First-principles data

When a vacancy of O next to a vacancy of O in MgO (Fm-3m) (charge +1, spin 1/2, about D2h symmetry) is calculated with r2SCAN on HSE06 geometries, the total magnesium spin population is 0.80 electrons and the total oxygen spin population is 0.20 electrons.